Simulation summary

| Formula | Space group | Theory | Result |
|---|---|---|---|
| Cr₂EuNaO₈ | I4̄, no. 82 | r²SCAN | DOS effective mass m_d* of the conduction band 20 mₑ; conduction band effective density of states N_c at 300 K 2.2e+21 per cm³; energy distance to the next-lowest conduction band with the same spin orientation 1.98 eV; separation between the spin-up and spin-down conduction band minima 2.07 eV; hole effective mass 4.6 mₑ; density-of-states mass m_d* for holes 7.4 mₑ |
| Ge₄Lu₆O₁₇ | P2/c, no. 13 | r²SCAN | DOS effective mass m_d* of the conduction band 0.42 mₑ; conduction band effective density of states N_c at 300 K 6.9e+18 per cm³; energy separation to the next conduction band 1.38 eV; hole effective mass 3.2 mₑ; density-of-states mass m_d* for holes 6.2 mₑ; effective density of states in the valence band at 300 K 3.9e+20 per cm³ |
| K3AgPb2O6 | C2/m | r²SCAN | DOS effective mass m_d* of the conduction band 0.39 mₑ; conduction band effective density of states N_c at 300 K 6.1e+18 per cm³; energy separation to the next conduction band 2.49 eV; hole effective mass 3.8 mₑ; density-of-states mass m_d* for holes 5.6 mₑ; effective density of states in the valence band at 300 K 3.3e+20 per cm³ |
| Cs₂O₅Rb₄Zn₂ | C2/m, no. 12 | r²SCAN | DOS effective mass m_d* of the conduction band 0.40 mₑ; conduction band effective density of states N_c at 300 K 6.4e+18 per cm³; energy separation to the next conduction band 1.51 eV; hole effective mass 17 mₑ; density-of-states mass m_d* for holes 15 mₑ; effective density of states in the valence band at 300 K 1.4e+21 per cm³ |
| CeLi₃Sb₂ | P3̄m1, no. 164 | r²SCAN | DOS effective mass m_d* of the conduction band 0.90 mₑ; conduction band effective density of states N_c at 300 K 2.1e+19 per cm³; energy distance to the next-lowest conduction band with the same spin orientation 0.00 eV; density-of-states mass m_d* for holes 25 mₑ; effective density of states in the valence band at 300 K 3.1e+21 per cm³; valence-band separation E_v1 − E_v2 within the VBM spin channel 0.01 eV |
| BaO₈V₂Zn₂ | R3̄, no. 148 | r²SCAN | DOS effective mass m_d* of the conduction band 17 mₑ; conduction band effective density of states N_c at 300 K 1.7e+21 per cm³; energy separation to the next conduction band 0.02 eV; hole effective mass 2.8 mₑ; density-of-states mass m_d* for holes 7.4 mₑ; effective density of states in the valence band at 300 K 5e+20 per cm³ |
| AlBH₃NaO₁₀P₂ | C2/c, no. 15 | r²SCAN | DOS effective mass m_d* of the conduction band 0.50 mₑ; conduction band effective density of states N_c at 300 K 9e+18 per cm³; energy separation to the next conduction band 2.09 eV; hole effective mass 8.4 mₑ; density-of-states mass m_d* for holes 12 mₑ; effective density of states in the valence band at 300 K 1.1e+21 per cm³ |
| AcCoO₅Sr₂ | I4/mcm, no. 140 | r2SCAN+U | DOS effective mass m_d* of the conduction band 24 mₑ; conduction band effective density of states N_c at 300 K 2.9e+21 per cm³; energy distance to the next-lowest conduction band with the same spin orientation 0.00 eV; hole effective mass 1.9 mₑ; density-of-states mass m_d* for holes 2.5 mₑ; effective density of states in the valence band at 300 K 9.9e+19 per cm³ |
| AsClNbO₅Rb | P4/nmm, no. 129 | r²SCAN | DOS effective mass m_d* of the conduction band 8.7 mₑ; conduction band effective density of states N_c at 300 K 6.4e+20 per cm³; energy separation to the next conduction band 0.00 eV; hole effective mass 2.0 mₑ; density-of-states mass m_d* for holes 11 mₑ; effective density of states in the valence band at 300 K 8.9e+20 per cm³ |
| F₄SnZn | C2/c, no. 15 | r²SCAN | DOS effective mass m_d* of the conduction band 2.7 mₑ; conduction band effective density of states N_c at 300 K 1.1e+20 per cm³; energy separation to the next conduction band 0.62 eV; hole effective mass 2.7 mₑ; density-of-states mass m_d* for holes 4.8 mₑ; effective density of states in the valence band at 300 K 2.7e+20 per cm³ |
| Ba2SnP2 | P21/c | r2SCAN+rVV10 | DOS effective mass m_d* of the conduction band 1.7 mₑ; conduction band effective density of states N_c at 300 K 5.4e+19 per cm³; energy separation to the next conduction band 0.07 eV; hole effective mass 0.90 mₑ; density-of-states mass m_d* for holes 1.2 mₑ; effective density of states in the valence band at 300 K 3.5e+19 per cm³ |
| Sr2GaSiP | P21/m | r2SCAN+rVV10 | DOS effective mass m_d* of the conduction band 1.6 mₑ; conduction band effective density of states N_c at 300 K 4.9e+19 per cm³; energy separation to the next conduction band 0.00 eV; hole effective mass 0.26 mₑ; density-of-states mass m_d* for holes 0.46 mₑ; effective density of states in the valence band at 300 K 7.9e+18 per cm³ |
| MgTiMoO6 | P42nm | r²SCAN | DOS effective mass m_d* of the conduction band 4.4 mₑ; conduction band effective density of states N_c at 300 K 2.3e+20 per cm³; energy separation to the next conduction band 0.37 eV; hole effective mass 2.1 mₑ; density-of-states mass m_d* for holes 2.2 mₑ; effective density of states in the valence band at 300 K 8.3e+19 per cm³ |
| C₂₄H₄₄N₂O₄ | P1̄, no. 2 | r2SCAN+rVV10 | DOS effective mass m_d* of the conduction band 8.2 mₑ; conduction band effective density of states N_c at 300 K 5.9e+20 per cm³; energy separation to the next conduction band 0.99 eV; hole effective mass 33 mₑ; density-of-states mass m_d* for holes 15 mₑ; effective density of states in the valence band at 300 K 1.4e+21 per cm³ |
| C10H15NO2 | P-1 | r2SCAN+rVV10 | DOS effective mass m_d* of the conduction band 13 mₑ; conduction band effective density of states N_c at 300 K 1.2e+21 per cm³; energy separation to the next conduction band 0.00 eV; hole effective mass 6.8 mₑ; density-of-states mass m_d* for holes 6.9 mₑ; effective density of states in the valence band at 300 K 4.6e+20 per cm³ |
| CaMnO₃ (calcium manganate) | P6₃22, no. 182 | r2SCAN+U | DOS effective mass m_d* of the conduction band 14 mₑ; conduction band effective density of states N_c at 300 K 1.3e+21 per cm³; energy distance to the next-lowest conduction band with the same spin orientation 0.01 eV; hole effective mass 5.1 mₑ; density-of-states mass m_d* for holes 6.4 mₑ; effective density of states in the valence band at 300 K 4e+20 per cm³ |
| Ca₃MoN₄ | Pnma, no. 62 | r²SCAN | DOS effective mass m_d* of the conduction band 1.1 mₑ; conduction band effective density of states N_c at 300 K 3e+19 per cm³; energy separation to the next conduction band 0.29 eV; hole effective mass 2.2 mₑ; density-of-states mass m_d* for holes 4.8 mₑ; effective density of states in the valence band at 300 K 2.6e+20 per cm³ |
| C9H10 | P21/c | r2SCAN+rVV10 | DOS effective mass m_d* of the conduction band 3.3 mₑ; conduction band effective density of states N_c at 300 K 1.5e+20 per cm³; energy separation to the next conduction band 0.00 eV; hole effective mass 4.7 mₑ; density-of-states mass m_d* for holes 6.5 mₑ; effective density of states in the valence band at 300 K 4.2e+20 per cm³ |
| BrNpO | P4/nmm, no. 129 | r2SCAN+rVV10 | DOS effective mass m_d* of the conduction band 6.7 mₑ; conduction band effective density of states N_c at 300 K 4.3e+20 per cm³; energy distance to the next-lowest conduction band with the same spin orientation 0.06 eV; hole effective mass 12 mₑ; density-of-states mass m_d* for holes 18 mₑ; effective density of states in the valence band at 300 K 1.9e+21 per cm³ |
| SrMnOS | Cmc21 | r²SCAN | DOS effective mass m_d* of the conduction band 1.3 mₑ; conduction band effective density of states N_c at 300 K 3.8e+19 per cm³; energy distance to the next-lowest conduction band with the same spin orientation 0.05 eV; hole effective mass 5.6 mₑ; density-of-states mass m_d* for holes 10 mₑ; effective density of states in the valence band at 300 K 8.4e+20 per cm³ |
| Ti2O(PO4)2 | C2/m | r²SCAN | DOS effective mass m_d* of the conduction band 8.4 mₑ; conduction band effective density of states N_c at 300 K 6.1e+20 per cm³; energy separation to the next conduction band 0.00 eV; hole effective mass 3.1 mₑ; density-of-states mass m_d* for holes 5.9 mₑ; effective density of states in the valence band at 300 K 3.6e+20 per cm³ |
| C₁₆H₃₂O₄ | P1̄, no. 2 | r2SCAN+rVV10 | DOS effective mass m_d* of the conduction band 23 mₑ; conduction band effective density of states N_c at 300 K 2.7e+21 per cm³; energy separation to the next conduction band 1.23 eV; hole effective mass 15 mₑ; density-of-states mass m_d* for holes 13 mₑ; effective density of states in the valence band at 300 K 1.1e+21 per cm³ |
| Li₅Se₅U | C2/m, no. 12 | r²SCAN | DOS effective mass m_d* of the conduction band 4.7 mₑ; conduction band effective density of states N_c at 300 K 2.5e+20 per cm³; energy distance to the next-lowest conduction band with the same spin orientation 0.00 eV; hole effective mass 2.8 mₑ; density-of-states mass m_d* for holes 6.6 mₑ; effective density of states in the valence band at 300 K 4.3e+20 per cm³ |
| Al₂Ca₃O₈Ti | P2₁, no. 4 | r²SCAN | DOS effective mass m_d* of the conduction band 3.1 mₑ; conduction band effective density of states N_c at 300 K 1.4e+20 per cm³; energy separation to the next conduction band 0.03 eV; hole effective mass 1.7 mₑ; density-of-states mass m_d* for holes 3.1 mₑ; effective density of states in the valence band at 300 K 1.4e+20 per cm³ |